LDA gives trigonal vanadium sulfide (VS2) [P-3m1, No. 164] (+1.2% biaxial strain in the (0001) plane) an atomic volume of 16 Å^3/atom.
PBE+U gives tetragonal Gd-Pd-Ga compound GdPd9Ga2 [I41/amd, No. 141] a net spin moment of 0.6 Bohr magnetons per atom.